Simulation summary

Task: estimate the r2SCAN + T-matrix result for a substitutional Pt impurity at the C site (Pt_C) in 4H-SiC (polytype 4H, cubic (k) C lattice site, charge state 0) (remark: not checked against measurements).
Answer: resonance frequency for phonon scattering 3.2 THz